Calculated properties

Task: estimate the r²SCAN+U result for CaCrF₆Li (P3̄1c).
Answer: energy above the convex hull 0.0 meV/atom and ρ_calc 3.23 g/cc